| Crystal | Space group | System | Theory | Result |
|---|---|---|---|---|
| La4NiO8 | Cmmm | -1% uniaxial strain along [001] | HSEsol | computed bandgap energy 2.03 eV |
| Rh4CuNiAl6 | C2/m | - | MACE-MPA-0 (machine-learned potential) | average volume per atom 13.3 Å³ per atom |